Calculated properties

Within MACE-MPA-0 (machine-learned potential), YCoGe [P6₃/mmc, #194] is found to have a Voigt–Reuss–Hill shear modulus of 41.85 GPa, a VRH Young's modulus of 108.7 GPa, an elastic modulus C11 of 172.5 GPa, an elastic modulus C12 of 78.00 GPa, an elastic modulus C13 of 74.28 GPa and an elastic modulus C33 of 83.13 GPa.
AuBi [P63/mmc] was studied in PET-OMat-S (machine-learned potential), where its Voigt–Reuss–Hill shear modulus equals 5.83 GPa, its VRH Young's modulus equals 17.02 GPa, its elastic modulus C11 equals 75.51 GPa, its elastic modulus C12 equals 74.55 GPa, its elastic modulus C13 equals 60.79 GPa and its elastic modulus C33 equals 111.0 GPa.
Ti₅ZnGe₂ [I4/mmm, #139] was studied in SevenNet-0 (machine-learned potential), where its Voigt–Reuss–Hill shear modulus equals 16.35 GPa, its VRH Young's modulus equals 47.00 GPa, its elastic modulus C11 equals 139.4 GPa, its elastic modulus C12 equals 113.6 GPa, its elastic modulus C13 equals 117.3 GPa and its elastic modulus C33 equals 155.2 GPa.
Cs₂HfF₄I₂ [I4/mmm, #139] was studied in PET-MAD-S 1.6 (machine-learned potential), where its Voigt–Reuss–Hill shear modulus equals 4.30 GPa, its VRH Young's modulus equals 11.47 GPa and its ν_VRH equals 0.334.
LaZnGa₂Al₄ [P4/mmm, #123] was studied in PBEsol, where its Voigt–Reuss–Hill shear modulus equals 47.72 GPa, its VRH Young's modulus equals 118.9 GPa, its elastic modulus C11 equals 122.1 GPa, its elastic modulus C12 equals 45.61 GPa, its elastic modulus C13 equals 55.05 GPa and its elastic modulus C33 equals 153.6 GPa.
SbAlCl₆ [C2/m, #12] was studied in PET-OMat-S+D3(BJ) (machine-learned potential), where its Voigt–Reuss–Hill shear modulus equals 3.24 GPa, its VRH Young's modulus equals 8.46 GPa and its ν_VRH equals 0.305.
Within MACE-MPA-0 (machine-learned potential), CrZr₂NbN₄ [C2/m, #12] is found to have a Voigt–Reuss–Hill shear modulus of 97.95 GPa, a VRH Young's modulus of 255.5 GPa, a ν_VRH of 0.304, a longitudinal acoustic velocity (polycrystalline average) of 6.956 km s⁻¹, a transverse sound velocity vt of the polycrystalline aggregate of 3.689 km s⁻¹ and a θD from elastic constants of 551.0 K.
Sc₂MnTiO₆ [R3, #146] was studied in rigid-ion Morse (force field), where its Voigt–Reuss–Hill shear modulus equals 87.99 GPa, its VRH Young's modulus equals 226.2 GPa, its elastic modulus C11 equals 306.9 GPa, its elastic modulus C12 equals 126.5 GPa, its elastic modulus C13 equals 109.3 GPa and its elastic modulus C33 equals 277.9 GPa.
Within r2SCAN, CsK5As2 [P3m1] (on the lattice of CsK5P2) is found to have a Voigt–Reuss–Hill shear modulus of 7.56 GPa, a VRH Young's modulus of 19.89 GPa, an elastic modulus C11 of 31.46 GPa, an elastic modulus C12 of 15.76 GPa and an elastic modulus C13 of 8.14 GPa.
TaCo₄Cu [F-43m, #216] was studied in PET-OMat-S (machine-learned potential), where its Voigt–Reuss–Hill shear modulus equals 78.50 GPa, its VRH Young's modulus equals 207.1 GPa, its elastic modulus C11 equals 281.4 GPa, its elastic modulus C12 equals 145.4 GPa, its elastic modulus C44 equals 86.41 GPa and its ν_VRH equals 0.319.
Within MACE-MPA-0 (machine-learned potential), K₂InBiCl₆ [R3, #146] is found to have a Voigt–Reuss–Hill shear modulus of 5.02 GPa, a VRH Young's modulus of 13.61 GPa, an elastic modulus C11 of 23.38 GPa, an elastic modulus C12 of 14.86 GPa, an elastic modulus C13 of 12.47 GPa and an elastic modulus C33 of 17.87 GPa.
Cd₂BiSbO₆ [R-3, #148] was studied in PET-OMat-S (machine-learned potential), where its Voigt–Reuss–Hill shear modulus equals 54.30 GPa, its VRH Young's modulus equals 141.5 GPa, its elastic modulus C11 equals 227.9 GPa, its elastic modulus C12 equals 108.8 GPa, its elastic modulus C13 equals 75.00 GPa and its elastic modulus C33 equals 145.2 GPa.
Within SevenNet-0 (machine-learned potential), LuAl₂Ga₆ [P6/mmm, #191] is found to have a Voigt–Reuss–Hill shear modulus of 4.43 GPa, a VRH Young's modulus of 12.99 GPa, an elastic modulus C11 of 73.67 GPa, an elastic modulus C12 of 71.89 GPa, an elastic modulus C13 of 50.80 GPa and an elastic modulus C33 of 76.92 GPa.
Within MACE-MPA-0 (machine-learned potential), KYbBr3 [Pm-3m] is found to have a Voigt–Reuss–Hill shear modulus of 11.28 GPa, a VRH Young's modulus of 28.73 GPa, an elastic modulus C11 of 44.38 GPa, an elastic modulus C12 of 9.50 GPa, an elastic modulus C44 of 8.37 GPa and a ν_VRH of 0.273.
Within SevenNet-l3i5 (machine-learned potential), La₃Mg₄Sc [P4/mmm, #123] is found to have a Voigt–Reuss–Hill shear modulus of 9.95 GPa, a VRH Young's modulus of 27.48 GPa, an elastic modulus C11 of 40.73 GPa, an elastic modulus C12 of 37.65 GPa, an elastic modulus C13 of 35.69 GPa and an elastic modulus C33 of 45.24 GPa.
Ag2CdSnSTe3 [Cc] was studied in PET-OMat-S (machine-learned potential), where its Voigt–Reuss–Hill shear modulus equals 12.70 GPa, its VRH Young's modulus equals 34.23 GPa, its highest Gamma-point phonon wavenumber of the calculated cell equals 272.8 cm⁻¹, its energy difference ΔE with respect to the Cm arrangement having 67% dissimilar-atom pairs equals 1.412 meV atom⁻¹, its ν_VRH equals 0.348 and its longitudinal acoustic velocity (polycrystalline average) equals 3.131 km s⁻¹.
TiNi₃Ge₂ [P6₃/mmc, #194] was studied in SevenNet-0 (machine-learned potential), where its Voigt–Reuss–Hill shear modulus equals 25.59 GPa, its VRH Young's modulus equals 72.95 GPa, its elastic modulus C11 equals 217.0 GPa, its elastic modulus C12 equals 167.1 GPa, its elastic modulus C13 equals 128.0 GPa and its elastic modulus C33 equals 200.7 GPa.
Within MACE-MPA-0 (machine-learned potential), Li2CdSiSe2Te2 [Fmm2] is found to have a Voigt–Reuss–Hill shear modulus of 12.00 GPa, a VRH Young's modulus of 31.45 GPa, a ν_VRH of 0.311, a longitudinal acoustic velocity (polycrystalline average) of 3.214 km s⁻¹, a transverse sound velocity vt of the polycrystalline aggregate of 1.684 km s⁻¹ and a θD from elastic constants of 185.0 K.
Within PBEsol, rock-salt CaO [Fm-3m] is found to have a Voigt–Reuss–Hill shear modulus of 80.29 GPa, a VRH Young's modulus of 195.7 GPa, an elastic modulus C11 of 229.3 GPa, an elastic modulus C12 of 59.26 GPa and an elastic modulus C44 of 77.27 GPa. In experiments on CaO (Fm-3m), the shear modulus is 80.59 GPa (B1), the Young's modulus is 200 GPa (ceramic), the C11 is 226 GPa, the C12 is 62 GPa (200 K) and the C44 is 80.6 GPa (cubic).
Within SevenNet-l3i5 (machine-learned potential), MgFeSn₂O₆ [R3, #146] is found to have a Voigt–Reuss–Hill shear modulus of 47.91 GPa, a VRH Young's modulus of 128.3 GPa, an elastic modulus C11 of 236.7 GPa, an elastic modulus C12 of 119.6 GPa, an elastic modulus C13 of 81.12 GPa and an elastic modulus C33 of 183.2 GPa.
Within PET-OMat-S (machine-learned potential), FeRhPt₄ [Amm2, #38] is found to have a Voigt–Reuss–Hill shear modulus of 69.14 GPa, a VRH Young's modulus of 179.3 GPa, a ν_VRH of 0.297, a longitudinal acoustic velocity (polycrystalline average) of 3.686 km s⁻¹, a transverse sound velocity vt of the polycrystalline aggregate of 1.982 km s⁻¹ and a θD from elastic constants of 268.5 K.
Within SevenNet-0 (machine-learned potential), Rh3Ag2Cu2 [I4mm] is found to have a Voigt–Reuss–Hill shear modulus of 41.38 GPa, a VRH Young's modulus of 113.1 GPa, an elastic modulus C11 of 219.5 GPa, an elastic modulus C12 of 103.4 GPa, an elastic modulus C13 of 121.2 GPa and an elastic modulus C33 of 155.7 GPa.
Within MACE-MPA-0 (machine-learned potential), SrMnRhAs₂ [F222, #22] is found to have a Voigt–Reuss–Hill shear modulus of 27.79 GPa, a VRH Young's modulus of 72.94 GPa, a ν_VRH of 0.312, a longitudinal acoustic velocity (polycrystalline average) of 3.968 km s⁻¹, a transverse sound velocity vt of the polycrystalline aggregate of 2.074 km s⁻¹ and a θD from elastic constants of 253.1 K.
Within SevenNet-0 (machine-learned potential), Pb7STe6 [C2/m] is found to have a Voigt–Reuss–Hill shear modulus of 20.05 GPa, a VRH Young's modulus of 51.24 GPa, a ν_VRH of 0.278, a longitudinal acoustic velocity (polycrystalline average) of 2.888 km s⁻¹, a transverse sound velocity vt of the polycrystalline aggregate of 1.602 km s⁻¹ and a θD from elastic constants of 163.8 K.
Within MACE-MPA-0 (machine-learned potential), NpS [Pm-3m, #221] is found to have a Voigt–Reuss–Hill shear modulus of 32.56 GPa, a VRH Young's modulus of 88.20 GPa, an elastic modulus C11 of 166.3 GPa, an elastic modulus C12 of 68.41 GPa, an elastic modulus C44 of 24.64 GPa and a ν_VRH of 0.354.
Within SevenNet-l3i5 (machine-learned potential), Ba2ScSe4 [I4/mmm] is found to have a Voigt–Reuss–Hill shear modulus of 11.48 GPa, a VRH Young's modulus of 31.25 GPa, an elastic modulus C11 of 69.72 GPa, an elastic modulus C12 of 17.13 GPa, an elastic modulus C13 of 23.59 GPa and an elastic modulus C33 of 70.07 GPa.
Cr₂Ru₃Rh₃Hg₄ [Pmmm, #47] was studied in MACE-MPA-0 (machine-learned potential), where its Voigt–Reuss–Hill shear modulus equals 50.10 GPa, its VRH Young's modulus equals 135.1 GPa, its ν_VRH equals 0.348, its longitudinal acoustic velocity (polycrystalline average) equals 4.055 km s⁻¹, its transverse sound velocity vt of the polycrystalline aggregate equals 1.955 km s⁻¹ and its θD from elastic constants equals 259.5 K.
Within PET-MAD-S 1.6 (machine-learned potential), NbAuGa [P63/mmc] is found to have a Voigt–Reuss–Hill shear modulus of 66.79 GPa, a VRH Young's modulus of 177.7 GPa, an elastic modulus C11 of 271.7 GPa, an elastic modulus C12 of 158.7 GPa, an elastic modulus C13 of 113.0 GPa and an elastic modulus C33 of 261.4 GPa.
Nb2Co3Si [P63/mmc] was studied in PBEsol, where its Voigt–Reuss–Hill shear modulus equals 126.3 GPa, its VRH Young's modulus equals 324.6 GPa, its elastic modulus C11 equals 455.5 GPa, its elastic modulus C12 equals 147.3 GPa, its elastic modulus C13 equals 154.5 GPa and its elastic modulus C33 equals 443.7 GPa.
Within PET-OMAD-S (machine-learned potential), Pt2RhAl3 [P4/mmm] is found to have a Voigt–Reuss–Hill shear modulus of 47.37 GPa, a VRH Young's modulus of 131.2 GPa, an elastic modulus C11 of 214.7 GPa, an elastic modulus C12 of 185.2 GPa, an elastic modulus C13 of 171.1 GPa and an elastic modulus C33 of 218.1 GPa.
AgZn2InSe4 [Pm] was studied in r2SCAN, where its Voigt–Reuss–Hill shear modulus equals 18.23 GPa, its VRH Young's modulus equals 49.31 GPa, its ν_VRH equals 0.352, its longitudinal acoustic velocity (polycrystalline average) equals 3.813 km s⁻¹, its transverse sound velocity vt of the polycrystalline aggregate equals 1.821 km s⁻¹ and its θD from elastic constants equals 207.8 K.
Within PET-OMat-S (machine-learned potential), BaSr₂Zn₄ [Immm, #71] is found to have a Voigt–Reuss–Hill shear modulus of 10.26 GPa, a VRH Young's modulus of 27.05 GPa, a ν_VRH of 0.319, a longitudinal acoustic velocity (polycrystalline average) of 2.958 km s⁻¹, a transverse sound velocity vt of the polycrystalline aggregate of 1.526 km s⁻¹ and a θD from elastic constants of 162.1 K.